Task: estimate the LDA on r2SCAN+rVV10 geometries result for a free-standing HfO2 slab (parent phase: polar orthorhombic Pca21, orientation: (111), cation layers: 5) (polarization along c, HCl adsorbed on both sides, 1 per side per 45 Å² surface cell) (remark: not checked against measurements; includes the effect of the field from its faces' net charge).
Answer: slab energy in excess of the bulk crystal and free HCl at 0 K, divided by the total area of both surfaces 0.908 J/m^2, total energy referenced to the bulk monoclinic (P21/c) crystal and isolated HCl molecules at T = 0 K 303.2 meV per cation and E_ads per HCl on the clean slab (negative if exothermic) -2.132 eV

Task: estimate the HSE06 on r2SCAN+rVV10 geometries result for a free-standing Hf0.5Zr0.5O2 slab (parent phase: polar orthorhombic Pca21, orientation: (001), cation layers: 6) (1 O removed per 26 Å² on each side and 2 Cl added for each one removed, polar axis along [001], Hf and Zr on alternating planes, faces identified by the as-cut polarization) (remark: not checked against measurements; the film left that phase as it relaxed, and what it became depends on the search).
Answer: slab excess energy over the bulk crystal and isolated HCl and H2O at 0 K, divided by the combined area of both faces 0.973 J/m^2, E_form referenced to monoclinic P21/c bulk and free molecular HCl and H2O at 0 K 334.7 meV per cation and difference in vacuum energy level, positively poled face minus negatively poled face -0.07 eV